r2SCAN+rVV10 run on K₈BC₇ (P2, no. 3), far pair finished: calculated E_LUMO − E_HOMO = 1.143 eV
HSE run on In₇PAs₆ (P1, no. 1), substitutional Si impurity at the As site (Si_As) (site 2 of 6), 1 in 12 finished: calculated E_LUMO − E_HOMO = 0.000 eV